DFT results

Crystal  Space group  Case  Method  Remark  Result
trigonal CrVHfN3  P3m1, trigonal  -  SevenNet-0 (machine-learned potential)  without LO-TO splitting  ω_max(Γ) 584 cm^-1
rhombohedral Zr2Mo2CrC5  R3m, rhombohedral  +1% uniaxial strain along [0001]  DFT-r2SCAN  -  total magnetic moment per atom 0.2 Bohr magnetons per atom
Ti6Ge2Si  P-62m  -  WC  -  N(E) within ~0.2 eV of E_F 0.557 states/eV per atom
tetragonal LiLuCl4  I4_1/a, tetragonal  -  mBEEF  -  V/N 22 Å3/atom
hexagonal Ba3As2Bi  P-62m, hexagonal  -  DFT-HSE06  doubtful: it includes the strain energy of another functional's geometry  formation energy -1.2 eV per atom
rhombohedral MgSn2P2  R-3m, rhombohedral  -  DFT-PBEsol  -  K_0 59 GPa
hexagonal Zr3Ti3Sn2Ga  P-62m, hexagonal  -  r2SCAN-L  -  N(E) within ~0.2 eV of E_F 0.811 states/eV per atom
rhombohedral Co2Ni2Cu  R3m, rhombohedral  -  vdW-DF2  -  total magnetic moment per atom 0.8 Bohr magnetons per atom